compound	case	method	remark	thermochemical threshold energy at 0 K [eV]
the gas-phase dissociative electron attachment e⁻ + Mg(NEt2)(OH) → Mg(NEt2) + OH⁻	-	ωB97M-V//ωB97X-D3(BJ)	not checked against measurements	3.09
Mo(CO)2⁺ + CO + 2e⁻ channel in electron ionization of gas-phase Mo(CO)3	-	CCSD(T)//ωB97X-D3(BJ)	not checked against measurements; a large triples correction	9.37
the gas-phase dissociative electron attachment e⁻ + EtCp → C5H4⁻ (SMILES [C]1C=CC=C1) + C2H5	parent molecule: ethylcyclopentadienyl radical	B2GP-PLYP-D3(BJ)//ωB97X-D3(BJ)	not checked against measurements	2.61
gas-phase dissociative ionization e⁻ + Hacac → CH3CCHC(O)CH3⁺ + OH + 2 e⁻	parent molecule: acetylacetone (enol)	r2SCAN-D4//ωB97X-D3(BJ)	-	12.44